With TASK, we obtain for the (101) surface plane of BaFe2Se4 (space group #87) (12.9 Å film) (remark: not the ground state; doubtful) a work function Φ of 4.8 eV.

Calculations on the (100) surface plane of Sc5SiTe4 (space group #87) (13.6 Å film) with HSE12s yield a work function Φ of 3.1 eV.

With r2SCAN+D3(BJ)-ATM, we obtain for the (100) surface plane of CaPt2GaSi (space group #129) (4.1 Å film) a work function Φ of 3.8 eV.

Calculations on the (11-20) surface plane of PtCu4Ga (space group #164) (8.3 Å film) with SG4 yield a work function Φ of 4.8 eV.